DFT results

r2SCAN+rVV10 predicts that the reaction Hf-O + H2 → Hf-H + H-O of one molecule with one Hf-O bond in HfAl2O5 with an amorphous structure (at one 1.93 Å bond picked for a low transition state, with the attacked Hf bonded to 7 O, and the leaving O to 2 Hf at an angle of 150° to the bond, in the product) (remark: a learned potential made the glass; the attacked bond doesn't fully break) has a net atomic charge on the attacked Hf (Bader) of 2.52 e, a QTAIM charge of the leaving O atom of -1.34 e, a Bader charge on the attacking H atom of the molecule of -0.51 e and a net Bader charge on the transferring H of 0.66 e. r2SCAN+rVV10 gives the reaction Hf-O + HCl → Hf-Cl + H-O of one molecule with one Hf-O bond in Hf2Si2O5N2 with an amorphous structure (at one 1.97 Å bond picked as typical, with the attacked Hf bonded to 4 O and 2 N, and the leaving O to 2 Hf at an angle of 132° to the bond, in the product) (remark: a learned potential made the glass; other bonds change too; the molecule falls apart with no barrier; the attacked bond doesn't fully break) a net atomic charge on the attacked Hf (Bader) of 2.57 e, a QTAIM charge of the leaving O atom of -1.32 e, a q_Bader(Cl of the molecule) of -0.67 e and a net Bader charge on the transferring H of 0.65 e.